Simulation summary

KInTe2 (space group I4/mcm), Pb substituting for In, 1 in 8 by HSE06 hybrid DFT (remark: doubtful) => net spin moment of the cell 1 μB
V2SiN2S2 (space group P-6m2), O replacing N (3-fold site), ε_biaxial = -2.4%, strain plane (0001) in the ordered-cell basis, doping level 1/8 by DFT (PBE) (remark: doubtful) => net spin moment of the cell 0.015 μB, largest spin moment on one atom 0.002 μB
TiSn4S10, Cl replacing S (site 1 of 5) in a sheet, 5% Cl-doped by r2SCAN meta-GGA (remark: doubtful) => net spin moment of the cell 0.335 μB, largest spin moment on one atom 0.163 μB
Al2B3N5 (space group R3m), neutral Al-site vacancy (site 2 of 2), simulation box of 40 atoms by DFT (PBEsol) (remark: doubtful) => net spin moment of the cell 0.082 μB, largest spin moment on one atom 0.022 μB
HfZr3S8 (space group P1), neutral Zr-site vacancy (site 1 of 3), simulation box of 24 atoms by DFT (PBEsol) (remark: doubtful: the moment doesn't fit the electron count, so bands are partly filled on this k-mesh) => net spin moment of the cell 0.845 μB, largest spin moment on one atom 0.264 μB
HfGeSi4N8 (space group Pm), neutral Si-site vacancy (site 2 of 4), simulation box of 42 atoms by DFT (PBEsol) (remark: doubtful: the moment doesn't fit the electron count, so bands are partly filled on this k-mesh) => net spin moment of the cell 3.889 μB, largest spin moment on one atom 0.729 μB
europium hexaboride (space group Pm-3m), neutral B-site vacancy, simulation box of 28 atoms by r2SCAN+D4 => net spin moment of the cell 26.31 μB, largest spin moment on one atom 6.677 μB
Cd4Se3Te (space group P3m1), Sb replacing Se (site 3 of 3), 8.33% Sb-doped by DFT (PBE) (remark: doubtful: the moment doesn't fit the electron count, so bands are partly filled on this k-mesh) => net spin moment of the cell 0.557 μB, largest spin moment on one atom 0.112 μB
Mg4I3Br5, S substituting for I (site 2 of 3) in a sheet, 11.1% S by r2SCAN+rVV10 => net spin moment of the cell 1 μB, largest spin moment on one atom 0.435 μB
Ga2TeSe (space group P-6m2), neutral Ga antisite on the Te site, simulation box of 32 atoms by PBE+D3(BJ) (remark: doubtful: the moment doesn't fit the electron count, so bands are partly filled on this k-mesh) => net spin moment of the cell 0.676 μB, largest spin moment on one atom 0.091 μB
MgHfTa2O8 (space group P2), neutral Li interstitial defect, simulation box of 24 atoms by HSEsol (remark: doubtful) => net spin moment of the cell 0.250 μB, largest spin moment on one atom 0.066 μB
Al2AsSb (space group R3m), Sn replacing Al (next to 3 As and 1 Sb), site fraction 1/14 by PBEsol+D3 (remark: doubtful) => net spin moment of the cell 0.228 μB, largest spin moment on one atom 0.020 μB
niobium diphosphide (space group C2/m), neutral P-site vacancy (4-fold site), simulation box of 36 atoms by PBE0 (remark: doubtful) => net spin moment of the cell 0.500 μB, largest spin moment on one atom 0.126 μB
NaCrSe2 (space group R-3m), Mg replacing Cr, 25% Mg-doped by r2SCAN+rVV10 (remark: doubtful: the moment doesn't fit the electron count, so bands are partly filled on this k-mesh) => net spin moment of the cell 8.418 μB, largest spin moment on one atom 2.925 μB
Li5AgCl6 (space group P-3m1), Se substituting for Cl (site 2 of 3), 1 in 24 by DFT (PBE) => net spin moment of the cell 1.002 μB, largest spin moment on one atom 0.298 μB
schafarzikite-type NiSb2O4, neutral Sb-site vacancy, simulation box of 28 atoms by r2SCAN+rVV10 (remark: not the ground state) => net spin moment of the cell 5.003 μB, largest spin moment on one atom 1.209 μB
Li16Nb2N8O (space group R-3), neutral Li-site vacancy (next to 5 Li, 3 N and 1 O), simulation box of 27 atoms by DFT (PBE) => net spin moment of the cell 0.998 μB, largest spin moment on one atom 0.123 μB
Na5ReO6 (space group C2/m), neutral Na vacancy (site 3 of 3), 36-atom cell by AM05 => net spin moment of the cell 1 μB, largest spin moment on one atom 0.188 μB
cesium hexachlorostannate(IV) (space group Fm-3m), neutral Sn-site vacancy, simulation box of 36 atoms by DFT (PBEsol) => net spin moment of the cell 4 μB, largest spin moment on one atom 0.795 μB
zinc-blende scandium mononitride, neutral Li interstitial defect, simulation box of 32 atoms by DFT (PBE) (remark: doubtful) => net spin moment of the cell 1.001 μB
GeSi7 (space group R3m), Co replacing Si (site 7 of 7), site fraction 1/28 by TPSS (remark: doubtful: the moment doesn't fit the electron count, so bands are partly filled on this k-mesh) => net spin moment of the cell 0.795 μB, largest spin moment on one atom 0.477 μB
GaAl3B2N6 (space group Cm), neutral B-site vacancy (site 2 of 2), simulation box of 36 atoms by DFT (PBE) => net spin moment of the cell 1 μB, largest spin moment on one atom 0.169 μB
HfGeZrTiO8 (space group Pm), N replacing O (next to 1 Hf and 2 Ti), 12.5% N-doped by PBEsol+U => net spin moment of the cell 1 μB, largest spin moment on one atom 0.780 μB
gallium monosulfide, As replacing S in a sheet, site fraction 1/18 by HSE06@PBE (remark: doubtful) => net spin moment of the cell 1 μB
Si5C3 (space group P-43m), In substituting for Si (next to 4 Si), 1 in 20 by r2SCAN meta-GGA (remark: doubtful: the moment doesn't fit the electron count, so bands are partly filled on this k-mesh) => net spin moment of the cell 0.851 μB, largest spin moment on one atom 0.146 μB
Cd2Zn2S3Te (space group Pmm2), neutral Zn-site vacancy (next to 2 S and 2 Te), simulation box of 32 atoms by DFT (PBE) (remark: doubtful: the moment doesn't fit the electron count, so bands are partly filled on this k-mesh) => net spin moment of the cell 0.667 μB, largest spin moment on one atom 0.114 μB
Ga2SeS (space group P-6m2), Br replacing S, 12.5% Br-doped by DFT-LDA (remark: doubtful: the moment doesn't fit the electron count, so bands are partly filled on this k-mesh) => net spin moment of the cell 0.621 μB, largest spin moment on one atom 0.037 μB
SnGeSe4 (space group I-4), Ga replacing Sn, site fraction 1/5 by DFT (PBEsol) => net spin moment of the cell 0.925 μB, largest spin moment on one atom 0.109 μB
CdZnSe2 (space group P3m1), As replacing Se (next to 3 Cd and 1 Zn), site fraction 1/18 by HSE06 hybrid DFT => net spin moment of the cell 1 μB, largest spin moment on one atom 0.250 μB
MgZnO2 (space group P3m1), Cu substituting for Zn (site 1 of 2), 1 in 8 by DFT (PBEsol) => net spin moment of the cell 0.999 μB, largest spin moment on one atom 0.567 μB
sillimanite (Al2SiO5) (space group Pnma), Cd replacing Al (6-fold site), site fraction 1/8 by DFT (PBEsol) (remark: doubtful) => net spin moment of the cell 0.473 μB, largest spin moment on one atom 0.078 μB
HfZrN2Cl2, Se replacing Cl (next to 3 Hf and 3 N) in a sheet, site fraction 1/8 by DFT (PBEsol) => net spin moment of the cell 1 μB, largest spin moment on one atom 0.307 μB